First-principles data

- Mg2P2Se6 (space group R-3): HSE06 computed band gap 3.01 eV
- tetragonal GeS2 (space group #137): G0W0@r2SCAN quasi-particle gap from single-shot GW 2.74 eV; vs lab value: GeS2 (phase not stated): band gap = 3.4 eV
- monoclinic CdI2 (space group #14), (100) face: r2SCAN+rVV10 surface energy σ 0.09 J/m^2
- tetragonal Tl4OF2 (space group #121): vdW-DF-cx V/N 24.9 A^3/atom
- VRh (space group Cmmm), double counting: fixed, kelvin: 600: PBEsol+DMFT at 600 K with a fixed double counting, paramagnetic DMFT gap in the paramagnetic phase 0.0 eV, effective mass enhancement from dynamical mean-field theory 1.4, Sommerfeld constant per formula unit calculated within DMFT 6.2 mJ/(mol K²), maximum persistent local moment μ_loc (one Cartesian component, paramagnetic DMFT) 0.4 Bohr magnetons, largest DMFT instantaneous on-site magnetic moment (z component) 1.90 Bohr magnetons
- Si: silicon with 1 As and 1 B added, and 3 Si removed, structure 632e16: our DFT code (PBEsol) ΔE vs. initial structure -0.12 eV
- tetragonal NiCu2Zn (space group #123): PBE net magnetization 0.00 μB/atom
- Cu–0.2% Ta with a grain size of 200 nm and Σ5(100) twist grain boundaries: PBE activation and segregation energies in a Korhonen-type stress, solute and void model decimal logarithm of the life in hours 4.53
- monoclinic LiPb2F5 (space group #12): r2SCAN formation energy -2.65 eV per atom
- trigonal SrBi2O6 (space group #162): G0W0 with the Bethe-Salpeter equation (from r2SCAN) G0W0-BSE energy of the first direct exciton 2.87 eV, computed excitonic binding energy entering the optical bandgap 0.46 eV
- half-Heusler HfPtGe (space group F-43m): r2SCAN+rVV10 calculated density 12.94 g cm⁻³, energy relative to the most stable decomposition products -211 meV/atom, cohesive energy 6.68 eV per atom
- P/S co-doped ZnTe (P: 10^19.87 cm⁻³, S: 10^19.5 cm⁻³, growth temperature: 1000 °C, anion share: 0.3): our DFT code (r2SCAN) log₁₀(p/cm⁻³) 19.87, log10 of the number of compensating elementary charges per cm³ 15, log₁₀(solubility/cm⁻³) 20.36, supersaturation expressed as a chemical potential difference -0.283 eV
- tetragonal CdIn2Te2O10 (space group #136): HSE06+D3 computed band gap 2.37 eV
- trigonal SrCa2Bi2 (space group #164): r2SCAN net magnetization 0.00 μB/atom
- 2H-YCuO2: HSE06 computed minimum direct band gap 4.06 eV
- CAN-structured AlPO4 molecular sieve under 3 bar at 440 K, 10% SF6/N2 mixture, pressure swing down to 0.02 bar: VASP (PBE-TS) swing capacity 0.341 mmol/g, percentage released 35.3 %
- cubic BaSrAuGa (space group #216), (211) face: r2SCAN+rVV10 surface energy σ 0.73 J/m^2
- monoclinic TlBiO2(NO3)2 (space group #13), (010) face: HSE06, with the vacuum from r2SCAN+rVV10 HSE06-calculated ionization energy (IE) 9.06 eV, E_vac − EC (HSE06) 6.31 eV
- 10^19.6 cm⁻³ Na-doped SnSe from growth at 700 °C and anion share 1: VASP (PBEsol) log₁₀(p/cm⁻³) 20.50, log10 of the number of compensating elementary charges per cm³ 15.72, log₁₀(solubility/cm⁻³) 20.87, supersaturation expressed as a chemical potential difference -0.412 eV
- Ba2ScO3I (space group P4/nmm), (100) surface, atoms: as cut: r2SCAN+rVV10 ionization potential (semilocal DFT) 4.53 eV, semilocal EA 0.96 eV
- cubic Be15GeS16 (space group #217): r2SCAN calculated density 2.47 g cm⁻³
- negatively charged NV center in cubic SiC with one side C atom and strain components of +1%, +2% and −1%: PBE spin-spin tensor zero-field splitting D 1375 MHz, rhombic zero-field splitting 600 MHz
- HfO2 with a vacant four-coordinated site next to tin and lanthanum under Δμ(O) = −1 eV conditions: VASP (PBEsol, Makov-Payne) thermal depth of the first trapped electron 1.77 eV, structural relaxation energy associated with the first electron 1.39 eV, U_eff -0.481 eV
- Cu2O doped to 10^19.9 cm⁻³ with nitrogen, grown at 700 °C in 10^−2 bar of hydrogen with the anion chemical potential a fraction 0.6 of the way from the anion-poor to the anion-rich limit, and subsequently annealed at 600 °C: our DFT code (r2SCAN) (remark: hydrogen from H2 or its compound with the anion, whichever gives it the lower chemical potential) log₁₀(p/cm⁻³) 19.62, thermal ionisation energy of the acceptor 0.160 eV, log10 of the number of compensating elementary charges per cm³ 14.84, supersaturation expressed as a chemical potential difference 0.803 eV